Calculated properties

Ir on Hf's site in monoclinic HfO2 [P21/c] (charge -2, spin 1/2, about C1 symmetry, nucleus: Ir with 4 O at 1.93 to 2.08 Å and 1 Hf at 2.85 Å, part of the defect and with the most spin) was studied in HSE06 (remark: this charge is never the stable one), where its N↑ − N↓ in the atom's Voronoi cell equals 0.827 electrons, its s contribution to the site's PAW-sphere spin magnetisation equals 0.072 electrons, its site-projected net spin of p character (PAW sphere) equals 0.005 electrons and its integrated d spin density inside the atomic PAW sphere equals 0.788 electrons.
An arsenic–scandium defect pair (As_Si–Sc_Si) in 4H-carborundum (4H polytype, charge +1, spin 1/2, on the hexagonal site of Si and the quasi-cubic site of Si, about Cs symmetry, nucleus: Si with 4 C at 1.86 to 1.88 Å, 1.86 Å from the atom with the most spin, mean of 2 alike) was studied in PBEsol on HSE06 geometries, where its N↑ − N↓ in the atom's Voronoi cell equals 0.006 electrons.
Within DD-PBE0 on HSE06 geometries, a substitutional bismuth impurity (Bi_Si) in elemental silicon (charge 0, spin 1/2, about Td symmetry, nucleus: Si with 4 Si at 2.36 Å, 5.91 Å from the atom with the most spin, mean of 24 alike) (remark: the cell is far too small for this state) is found to have a N↑ − N↓ in the atom's Voronoi cell of 0.003 electrons.
Within PBEsol on HSE06 geometries, a rhodium dopant on a hafnium site (Rh_Hf) in hafnium zirconate [Pc, #7] (polar orthorhombic phase, Hf and Zr in alternate (001) planes, charge 0, spin 1/2, about C1 symmetry, nucleus: Hf with 7 O at 2.02 to 2.35 Å, 3.44 Å from the atom with the most spin) is found to have a N↑ − N↓ in the atom's Voronoi cell of 0.001 electrons.
A sulfur-vacancy complex (S_Ge–V_Ge) in germanium (at the measured lattice, charge -1, spin 1/2, about Cs symmetry, nucleus: Ge with 4 Ge at 2.46 to 2.53 Å, 2.53 Å from the atom with the most spin, mean of 2 alike) was studied in r²SCAN on HSE06 geometries (remark: probably depends on the cell's size; sensitive to the k-mesh), where its N↑ − N↓ in the atom's Voronoi cell equals 0.066 electrons.